First-principles data

compound	space group	case	functional	E_vac − E_VBM [eV]
Ba4P2O	Cmce	(010) surface	r2SCAN	2.79
strontium dibromide	Pnma	(100) surface	r2SCAN	7.13
BaSr2O3	P-3m1	(10-12) surface	r2SCAN	3.56
cryolite-type trisodium hexafluorochromate	-	(10-1) surface	r2SCAN+U	5.45
cobalt arsenic sulfide	Pmn2_1	(110) surface, without spin polarization	r2SCAN	5.15
fluorite-type uranium dinitride	-	(111) surface	r2SCAN	5.58
Na3LaO3	P-31m	(0001) surface	r2SCAN	3.21
LaCo2H6	Cmmm	(111) surface	r2SCAN	4.01
NH4CaCl3	Pmc21	(010) surface	r2SCAN	7.53
RbCaPO4	P2_1/m	(001) surface	r2SCAN	4.39
ZnBeTe2	P-4m2	(112) surface	r2SCAN+rVV10	5.45
dilithium metasilicate	Cmc2_1	(100) surface	r2SCAN+rVV10	6.17
Sr3CuRhO6	C2/c	(11-1) surface	r2SCAN	2.65
Mg3WN4	Pmn21	(010) surface	r2SCAN	4.78
Al3BC	P63/mmc	(10-10) surface	r2SCAN	3.88
In2SnSe	I-42d	(110) surface	r2SCAN	4.72
CuGaOS	P21/c	(100) surface	r2SCAN	4.50
BaSiP2	C2/c	(001) surface	r2SCAN	4.40
Na2Sn2S3	C2/m	(001) surface	r2SCAN+rVV10	5.12
AgHg2AlSe4	I-42m	(001) surface	r2SCAN+rVV10	5.61
Si2BP	I2_12_12_1	(100) surface	r2SCAN	5.24
K3AlO3	C2/m	(11-1) surface	r2SCAN	3.11
Fe2Ti2O7	C2/m	(111) surface	r2SCAN+U	6.93
PdZrF6	Fm-3m	(01-12) surface	r2SCAN	8.24